DFT results

| formula | case | functional | remark | result |
|---|---|---|---|---|
| bare (100) face of TiN | (cyclopentadienyl)tris(dimethylamido)zirconium adsorbed on a full inhibitor layer of butanethiol (bound by BuSH → C4H9S* + ½ H2; 5.6 per nm²), less one molecule per cell,, 1.78 nm² cell, gas at 10 Pa | transition-state theory on rev-vdW-DF2//r²SCAN+rVV10 | not checked against measurements; its electronic state is in doubt; the reference layer relaxed to a lower form; with estimated vibrations | log10 of the equilibrium fractional coverage by the intact molecule at 250 °C, ignoring reactions -10.8 |
| Ge(100)-(2×1), with one H on each dimer atom | reaction Ge-H* + MoO2Cl2 → Ge-MoO2Cl* + HCl, 1.28 nm² cell, gas at 10 Pa | transition-state theory on HSE06-D3(BJ)//r²SCAN+rVV10 | r2SCAN+rVV10 missed its lab check on sticking probabilities; with estimated vibrations | log10 of net reaction events per site per second at 150 °C, disregarding competing reactions -4.7; log10 of net reaction events per site per second at 250 °C, disregarding competing reactions -3.8; log10 of net reaction events per site per second at 350 °C, disregarding competing reactions -3.1; log10 of net reaction events per site per second at 450 °C, disregarding competing reactions -2.6 |
| clean (0001) facet of Ru | reaction C2H5S* → C2H4 + SH* at a full inhibitor layer of diethyl disulfide (bound by Et2S2 → 2 C2H5S*; 2.5 per nm²), 1.57 nm² cell | r²SCAN+rVV10 | the saddle may be that of another motion | TS imaginary frequency (lower bound) 897 cm-1 |
| clean (110) facet of W | reaction C7H18NSi* + H2O → SiMe3(NEt2) + OH* at a full inhibitor layer of (diethylamino)trimethylsilane (bound by SiMe3(NEt2) → SiC7H18N* + ½ H2; 2.0 per nm²), 1.48 nm² cell, gas at 10 Pa | transition-state theory on r²SCAN+rVV10 | this method missed its lab check on layers' densities and losses; the loss may only thin the layer | log10 of net reaction events per site per second at 150 °C, disregarding competing reactions -7.0; log10 of net reaction events per site per second at 250 °C, disregarding competing reactions -5.3; log10 of net reaction events per site per second at 350 °C, disregarding competing reactions -4.1; log10 of net reaction events per site per second at 450 °C, disregarding competing reactions -3.3 |
| amorphous HfO2 with 6.7 OH/nm² | reaction O-H* + HfCl4 → O-HfCl3* + HCl at a full inhibitor layer of butyl(dimethylamino)dimethylsilane (bound by SiMe2(nBu)(NMe2) + H* → SiC6H15* + C2H7N; 2.5 per nm²), 1.19 nm² cell, gas at 10 Pa | transition-state theory on ωB97M-V//r²SCAN+rVV10 | not checked against measurements; from a constrained structure, not a true saddle; one patch of a glass that a learned potential made; other bonds change too; the separated products may be too high; the top may be a constrained point on the way into the layer; with estimated vibrations | log10 of net reaction events per site per second at 150 °C, disregarding competing reactions -11.6; log10 of net reaction events per site per second at 250 °C, disregarding competing reactions -9.7; log10 of net reaction events per site per second at 350 °C, disregarding competing reactions -8.4 |
| distorted cubic TaN(100), bare | reaction Ru(dmbd)(CO)3 → C9H9O3Ru* + H* (by C-H scission, with the H going to the surface's N; Ru(dmbd)(CO)3 = tricarbonyl(2,3-dimethylbutadiene)ruthenium), 1.54 nm² cell | rev-vdW-DF2//r²SCAN+rVV10 | not checked against measurements; a structure isn't fully relaxed; its electronic state is in doubt; the ideal slab's distortion is peculiar to this cell | reaction energy to the adsorbed products, relative to the separated reactants -1.95 eV |
| amorphous WO3 with 4.1 OH per nm² (a model of tungsten's native oxide) | reaction O-H* + MoO2Cl2 → O-MoO2Cl* + HCl at a full inhibitor layer of butylphosphonic acid (bound by BuPO3H2 + OH* → PC4H10O3* + H2O; 1.4 per nm²), 1.46 nm² cell | rev-vdW-DF2//r²SCAN+rVV10 | not checked against measurements; one patch of a glass that a learned potential made | reaction energy to the adsorbed products, relative to the separated reactants -0.27 eV; E(separated products) − E(separated reactants) 0.14 eV |
| clean (111) facet of Cu | reaction [C2H4S2]H* + HfCl4 → [C2H4S2]HfCl3* + HCl at a full inhibitor layer of 1,2-ethanedithiol (bound by ethanedithiol → C2H5S2* + ½ H2; 6.1 per nm²), less one molecule per cell,, 1.48 nm² cell | optB88-vdW//r²SCAN+rVV10 | not checked against measurements; from a constrained structure, not a true saddle; the products lie above the transition state; the reference layer relaxed to a lower form | E_TS relative to the separated reactants -0.32 eV |
| amorphous SiO2 with 4.1 OH per nm² | reaction Mo(MeCp)(CO)2(NO) → Mo(MeCp)(CO)(NO)* + CO (Mo(MeCp)(CO)2(NO) = dicarbonyl(methylcyclopentadienyl)(nitrosyl)molybdenum) at a full inhibitor layer of acetic acid (bound by AcOH + OH* → C2H3O2* + H2O; 3.4 per nm²), less one molecule per cell,, 1.45 nm² cell, gas at 10 Pa | transition-state theory on ωB97M-V//r²SCAN+rVV10 | not checked against measurements; an unconfirmed saddle; one patch of a glass that a learned potential made; the slab has a lower form; with estimated vibrations | base-10 logarithm of the unimolecular rate constant from the adsorbed state in s⁻¹ at 250 °C -4.3 |
| amorphous TiO2 with 4.1 OH/nm² | reaction O-H* + TiCl4 → O-TiCl3* + HCl at a full inhibitor layer of acetylacetone (enol) (bound by Hacac + OH* → C5H7O2* + H2O; 2.0 per nm²), 1.46 nm² cell | rev-vdW-DF2//r²SCAN+rVV10 | not checked against measurements; from a constrained structure, not a true saddle; one patch of a glass that a learned potential made; the products lie above the transition state | E_TS relative to the separated reactants -0.54 eV; transition-state destabilization by the inhibitor (positive if raised), inhibited minus uninhibited surface at their respective best sites 0.26 eV |
| OH-terminated hexagonal La2O3(0001) at a coverage of 10.0 OH nm⁻² | MoO2Cl2 adsorbed on a full inhibitor layer of butanethiol (bound by BuSH + OH* → C4H9S* + H2O; 5.8 per nm²), less one molecule per cell,, 1.20 nm² cell | transition-state theory on r²SCAN+rVV10 | not checked against measurements; the slab has a lower form; the surface has many forms, and lower ones may exist; with estimated vibrations | lg(k_des/s⁻¹), molecular desorption, T = 250 °C 12.8 |
| amorphous Al2O3 slab terminated by 7.2 F per nm² | reaction Mo(PhEt)2 → Mo(PhEt)* + PhEt (Mo(PhEt)2 = bis(ethylbenzene)molybdenum), 2.22 nm² cell, gas at 10 Pa | transition-state theory on r²SCAN+rVV10 | this method missed its lab check on sticking probabilities; a higher saddle may lie on the way; a lower path may exist; one patch of a glass that a learned potential made; the saddle covers only part of the step; the slab has a lower form | k_B T² d ln k/dT for the reaction from the adsorbed state at 250 °C 2.33 eV; log10 of the pre-exponential factor for the reaction from the adsorbed state in s⁻¹ at 250 °C 13.7; base-10 logarithm of the unimolecular rate constant from the adsorbed state in s⁻¹ at 250 °C -8.8; log10 of the reverse rate constant in s⁻¹ at 250 °C 11.8 |
| clean (0001) facet of Co | reaction Mo(NtBu)2(NMe2)2 → Mo(NtBu)2(NMe2)* + NMe2* (Mo(NtBu)2(NMe2)2 = bis(tert-butylimido)bis(dimethylamido)molybdenum), 1.47 nm² cell | r²SCAN+rVV10 | not checked against measurements | reaction energy to the adsorbed products, relative to the separated reactants -3.67 eV |
| clean (110) facet of Mo | reaction MoO2Cl2 → MoOCl2* + O* at a full inhibitor layer of pyridine (bound by pyridine → C5H4N* + ½ H2; 4.6 per nm²), 1.54 nm² cell | optB88-vdW//r²SCAN+rVV10 | not checked against measurements; other bonds change too; the inhibitors move aside, over an unknown barrier | reaction energy to the adsorbed products, relative to the separated reactants -2.58 eV |
| amorphous InGaZnO4 with 6.9 OH per nm² | bis(cyclopentadienyl)ruthenium adsorbed, 1.16 nm² cell | rev-vdW-DF2//r²SCAN+rVV10 | not checked against measurements; one patch of a glass that a learned potential made; the slab has a lower form | adsorption energy for molecular (undissociated) adsorption, negative if favorable -0.85 eV |
| Si0.5Ge0.5(100)-(2×1), with one H on each dimer atom | tetrakis(ethylmethylamido)hafnium adsorbed, 1.22 nm² cell | transition-state theory on HSE06-D3(BJ)//r²SCAN+rVV10 | not checked against measurements; crowded by its periodic images; one random arrangement of the alloy | Arrhenius E_des for intact molecular desorption at 250 °C 0.93 eV; lg(k_des/s⁻¹), molecular desorption, T = 150 °C 8.3; lg(k_des/s⁻¹), molecular desorption, T = 250 °C 10.4; lg(k_des/s⁻¹), molecular desorption, T = 350 °C 11.9; lg(k_des/s⁻¹), molecular desorption, T = 450 °C 12.9 |